LDA predicts that Ta5V (space group Cmmm) has a D(E) averaged from about 0.2 eV below to about 0.2 eV above EF of 1.474 states/eV per atom.